We ran transition-state theory on rev-vdW-DF2//r2SCAN+rVV10 on the reaction TaCl5 → TaCl4* + Cl* at a full inhibitor layer of aniline (bound by aniline → C6H6N* + ½ H2; 2.0 per nm²) on bare W(110) (1.48 nm² cell, gas at 10 Pa) (remark: not checked against measurements; the inhibitors move aside, over an unknown barrier; with estimated vibrations) and found that its k_B T² d ln k/dT for the reaction from the adsorbed state at 400 °C is 0.29 eV, its lg(k/s⁻¹) for the reaction starting from the adsorbed state, 400 °C is 11.1, its log10 of the back-reaction rate constant in s⁻¹ at 400 °C is 2.8 and its log10 of the reaction probability per impingement at T = 400 °C is 0.0.